Calculated properties

2D heterostructure MoS₂/BiOI | r2SCAN+rVV10 with HSE06 band edges (remark: this method failed a lab check: barrier for holes) | VBO (BiOI − MoS₂): -0.557 eV